Computed values

Q: What does HSE06 on r²SCAN geometries give for an H atom (of a hydroxyl; nearest O at 0.972 and 2.17 Å; its O has Zn at 2.04 Å (which has 5 O), Ga at 2.06 Å (5 O), Zn at 2.15 Å (6 O)) at interstitial H (charge -1; as a hydroxyl; nearest metals Zn at 2.5 Å, Zn at 2.6 Å, Ga at 2.7 Å, Zn at 2.8 Å and Ga at 3.2 Å) in a-InGaZnO4 obtained at a quenching rate of 3 K ps⁻¹ (remark: such values missed their lab check, which had only other elements; a learned potential made the glass; metals trap two of the electrons, and in HSE06 such forms are almost never as stable as charge +1; includes a lasting rearrangement of the glass)?
A: The quadrupolar coupling C_Q(²H) is 0.276 MHz and the quadrupolar asymmetry is 0.05.